Computed values

GeSi4C5 in #160 by DFT-PBEsol -> static εr 10.5
PtTe5 in #65, at 3 GPa by hybrid DFT (HSE06) -> density of states within about 0.2 eV of the Fermi energy 0.237 states/eV per atom
NbMo4Pt2Al in #115 by MACE-MPA-0 (machine-learned potential) (remark: without LO-TO splitting) -> top zone-centre optical mode 359 cm-1
Mg2Y2LuIn in #164, +1.5% biaxial strain in the (0001) plane by hybrid DFT (HSE06) (remark: without LO-TO splitting) -> top zone-centre optical mode 242 cm-1
ZrAuCu4 in #216, +1.6% biaxial strain in the (111) plane, other dimensions held by r²SCAN+SOC -> density of states within about 0.2 eV of the Fermi energy 0.533 states/eV per atom, E(ε) − E(0) 8.155 meV per atom, mean in-plane normal stress in the tension-positive convention 5.658 GPa
MgZnS2 in #160 by hybrid DFT (HSE06) -> calculated energy band gap 3.67 eV
AlGa2BSb3As in #6 by SevenNet-l3i5 (machine-learned potential) -> bulk modulus B 51 GPa
In6NPSb4 in #25 by DFT-PBEsol -> formation energy per atom 0.02 eV per atom
LaFeCoP2 in I-4m2 by hybrid DFT (HSE06) -> mean atomic volume 15.4 Å3/atom
CdBeZn2S4 in #156, +4.5% shear strain between [1-100] and [0001] by MACE-MPA-0 (machine-learned potential) -> E(ε) − E(0) 2.952 meV per atom, τ 1.025 GPa
Zn4Cu2Ga in #139 by PET-OMat-S (machine-learned potential) (remark: without LO-TO splitting) -> top zone-centre optical mode 237 cm-1
MnCr7 in #139 by r²SCAN+rVV10 (remark: doubtful) -> magnetic moment per atom 0.11 μB/atom